We ran PBEsol + Landauer transport on the D023 Al3Zr(114) / 4 atomic planes of hcp Ru(0001) / D023 Al3Zr(114) junction (listed from the bottom up, matched at 2:18:2 surface cells, strained by up to 3%, close-packed rows parallel, the two leads aligned) (remark: the same calculation in r2SCAN missed its lab check on sharp joins of pure metals; an idealized interface; a lower structure may exist) and found that its AR is 3.10 fΩ m², its average electron reflection coefficient is 55.4 % and its G/A (Landauer) is 0.1787 ×10¹⁵ S/m².

When the reaction Pt(CH3)(Cp)* → Pt(CH3)* + (Cp)* on Si-terminated PtSi(011) (axes b < a < c) is calculated with harmonic transition-state theory on rev-vdW-DF2 (remark: this method missed its lab check on barriers), the lg(k_rev/s⁻¹) at 300 °C, site-normalised, unit coverages is 6.7.

We ran ωB97M-V//ωB97X-D3(BJ) on the electron-induced loss of a singly charged fluorine cation from gas-phase AuF2 leaving neutral AuF and 2 free electrons (remark: not checked against measurements; includes a large, rough spin-orbit shift) and found that its thermodynamic energy threshold E_thr at 0 K is 20.41 eV.

When Al(C2H5)2Cp adsorbed on Al/Sc-terminated Al3Sc(111) is calculated with r2SCAN+rVV10//rev-vdW-DF2 (remark: the same calculation in rev-vdW-DF2 missed its lab check), the formation energy (against Al(C2H5)2Cp(g)) is -1.68 eV and the formation energy referenced to solid Al and gas-phase CH4 and H2 is 7.99 eV.